First-principles data

RPBE on rescaled r²SCAN geometries run on iridium (Ir) [Fm3̄m], cleavage through a sheet of Li on Ir sites in the (111) plane, 1 Li per 4 primitive in-plane unit cells (planar density 3.91 × 10¹⁴ cm⁻²), electrically neutral cell, fracture plane between layers initially 2.22 Å apart (remark: the same calculation in r2SCAN missed its lab check) finished: change in the relaxed work of separation per Li atom (its segregation energy from the crystal to the new surface, negative if it embrittles) = 0.02 eV, relative change in the relaxed work of separation (from the pure crystal's) = 0.3 %